- BaPbSn2O6 in Amm2, -3% biaxial strain in the (100) plane: HSE06@PBE calculated band gap Eg 3.03 eV